{"compound": "La3Zn8GaIn3", "space_group": "P1, triclinic", "system": "short dopant–dopant distance", "method": "DFT-LDA", "remark": "doubtful: it includes the strain energy of another functional's geometry", "E_int of the pair (< 0 for attraction) [eV]": 0.062}
{"compound": "LiBaInCl6", "space_group": "P312", "system": "Se substituting for Cl, 5.56% Se", "method": "MVS", "cell spin magnetic moment [μB]": 1.022, "maximum spin magnetic moment on a single atom [μB]": 0.555}
{"compound": "TaNb6Mo2", "space_group": "C2/m, monoclinic", "method": "PET-OMat-S (machine-learned potential)", "Hill-averaged shear modulus GH [GPa]": 32.19, "VRH Young's modulus [GPa]": 91.36, "ν_VRH": 0.419, "longitudinal acoustic velocity (polycrystalline average) [km s⁻¹]": 4.880, "speed of sound (shear waves, polycrystal) [km s⁻¹]": 1.820, "Debye temperature ΘD from the average sound velocity [K]": 236.1}
{"compound": "Mg3Zn8Sn", "space_group": "P3m1", "method": "r2SCAN+D3(BJ)-ATM", "density of electronic states g(E) within roughly 0.4 eV on either side of the Fermi level [states/eV per atom]": 0.267}
{"compound": "ScPdSi", "space_group": "Pnma", "system": "(001) surface, 14.9 Å film", "method": "r2SCAN+SOC", "vacuum work function [eV]": 3.35}
{"compound": "Ba2Ag3Se2S2", "space_group": "I4/mmm", "system": "(100) surface, 9.5 Å film", "method": "rev-vdW-DF2", "remark": "doubtful: it includes the strain energy of another functional's geometry", "E_surf [J/m2]": 0.56}
{"compound": "SrAg2SnS4", "space_group": "I222, orthorhombic", "method": "HSE06 hybrid DFT", "mean atomic volume [Å³/atom]": 24.3}
{"compound": "Ti4Co7Ge6", "space_group": "Im-3m", "system": "As substituting for Co (6-fold site), 1 in 14", "method": "DFT (PBEsol)", "density of electronic states g(E) within roughly 0.4 eV on either side of the Fermi level [states/eV per atom]": 0.912, "maximum spin magnetic moment on a single atom [μB]": 0.002}